{"formula": "Sr6Te3Se2S", "sg": "C2/m", "xc": "r2SCAN+rVV10", "formation energy from the elements [eV per atom]": -2.20}